DFT results

With r2SCAN+rVV10, we obtain for an MFM capacitor at 0 V (ferroelectric: Pca21 Hf₀.₅Zr₀.₅O₂ (111), both electrodes: Rh (111)) (6 cation planes thick, ordered alloy, fcc Rh strained to fit the film, abrupt single-domain model, polarization counted from cubic fluorite, with 1/2 O removed for each outermost cation at its top interface, polarized toward the top interface) (remark: the same calculation in HSE06 missed its lab check) a conduction-band offset from the electrode Fermi level (P away from the interface) of 1.99 eV, an electron barrier Φe at the interface with positive bound polarization charge of 1.87 eV, an EF − EV at the interface that the polarisation points away from of 2.60 eV and a Φp (P pointing toward the interface) of 2.72 eV. With PBEsol ΔSCF on r2SCAN+rVV10 geometries, we obtain for a C atom (in a molecule with no bond to the surface; bonded to 3 H and N; one of 4 alike) of intact adsorbed Zr(NEtMe)4 on (101) surface of α-cristobalite SiO₂ with a single-silanol density of 4.9 nm⁻² (adsorbed at an areal density of 0.61/nm²) (remark: its lab check passed, but had no case like this; at best metastable, as a reacted form is lower) a BE(C 1s) relative to E_vac of the surface prior to adsorption (single-line experimental calibration) of 290.82 eV. Calculations on the zinc interstitial (Znᵢ) in Ga₃AlP₄ (space group P4̄3m, No. 215) (atomically ordered alloy) with DD-RSH-CAM (remark: the guest may have taken a host atom's site) yield a nearest-neighbour Zn–P distance, charge state 0 of 2.26 Å. Calculations on a short-circuited Rh(001)/PbZr₀.₅Ti₀.₅O₃(001)/Rh(001) capacitor with a tetragonal P4mm film (16 cation planes thick, ending in (Zr,Ti)O2 below and PbO above, ordered alloy, fcc Rh strained to fit the film, single domain, polarized toward the top interface) with TASK on r2SCAN+rVV10 geometries (remark: the same calculation in HSE06 missed its lab check; the electrode is strained by up to 6.0%) yield a conduction-band offset from the electrode Fermi level (P away from the interface) of 1.80 eV, an electron barrier Φe at the interface with positive bound polarization charge of 1.44 eV, an EF − EV at the interface that the polarisation points away from of 1.61 eV and a Φp (P pointing toward the interface) of 1.97 eV. Calculations on layered hexagonal (held flat) Al0.67Sc0.33N with Zn on 4.17% of the cation sites and Si on 4.17% of the cation sites (stress-free, one quasi-random Al28Sc16Si2Zn2N48 cell) with r2SCAN (remark: the same calculation in HSE06 missed its lab check) yield a calculated band gap (counting any defect levels) of 2.0 eV. With HSE06 on r2SCAN geometries, we obtain for a Ga atom (bonded to 4 O; 2.13 Å from the defect) at an O vacancy holding one H (charge +1; as H on metal; the missing O was bonded to 2 Ga and 1 Zn; nearest metals Ga at 1.6 Å, Zn at 1.9 Å, Ga at 2.1 Å, Zn at 3.4 Å and Zn at 3.7 Å) in amorphous Ga-Zn-O with Ga:Zn = 2:1 (remark: such values missed their lab check; a learned potential made the glass) a ⁷¹Ga quadrupolar coupling constant C_Q of 21.2 MHz. With HISS, we obtain for near-interfacial V_O defect with one H atom added, a-ZrO₂ on a-SiO₂ (depth in a-ZrO₂ = 0.3 Å, relative to interface 1) (remark: one site in one model; the passivant doesn't stay bonded at the defect; includes a wider rearrangement of the stack; the same calculation in HSE06 missed its lab check) a trap energy ET − EV for the +3/+1 transition, with respect to the a-ZrO₂ valence band of 3.25 eV. Calculations on a C atom (in C2H6In; bonded to 3 H and In; C-In 2.14 Å) of the adsorbed product of the step O-H* + InMe3 → O-InMe2* + CH4 on amorphous Al₂O₃ surface at a coverage of 7.2 OH per nm² (adsorbed at an areal density of 0.90/nm²) with PBEsol ΔSCF on r2SCAN+rVV10 geometries (remark: its lab check passed, but had no case like this; one small patch, and a learned potential made the glass; the surface is metastable, as it has a lower form; the product may have lower forms) yield a BE(C 1s) relative to E_vac of the surface prior to adsorption (single-line experimental calibration) of 288.87 eV. With r2SCAN-D4/SMD//B3LYP-D4, we obtain for Si-N cleavage by F⁻(aq) + NH₄⁺(aq) in SiH(OH)₂-NHSiH₃ (SiN cluster model) (microsolvated by 3 additional H2O, c(preassociated etchant) = 1 mol/L, associative path) (remark: this method missed its lab check; the change with temperature is unreliable; ωB97M-V's Si-N barriers are far below those from measured etch rates) a log10 of the Eyring rate constant per bond (s⁻¹) at 80 °C and 1 M preassociated etchant of 4.9. With LC-ωPBE-D3(BJ)/SMD//B3LYP-D4 with no outer waters, we obtain for the aqueous conversion of [Ce(C2H3O3)(H2O)7]²⁺ (dodecahedral, doublet, ligand bound by 1 carboxyl O, protonated at alcohol O) to [Ce(C2H3O3)(H2O)8]²⁺ (capped square antiprismatic, doublet, ligand bound by 1 carboxyl O, protonated at alcohol O) (balanced by liquid water; ligand, in any protonation state: glycolate) (remark: not checked against measurements) a standard Gibbs energy change at 25 °C of 20.3 kJ/mol. With RPBE on rescaled rev-vdW-DF2 geometries, we obtain for Ir in place of one Ni atom 3.3 Å below the Ni/Si-terminated NiSi(010) surface (axes b < a < c) (remark: the same calculation in rev-vdW-DF2 missed its lab check on pure metals) an Ir_Ni defect formation energy (μ_Ir from solid Ir, μ_Ni from ferromagnetic bulk Ni) of -0.42 eV and a seg. energy (ref. like site at depth 5.0 Å, negative favors this site) of -0.01 eV. Calculations on the gas-phase reaction [GaMe2(OAc)]2 → 2 GaMe2(OAc) with a collision-limit estimate on ωB97M(2)//PBE0-D3(BJ) (remark: not checked against measurements; at the collision or kT/h limit) yield a log10(k∞,max/s⁻¹) at 400 °C of 13.1.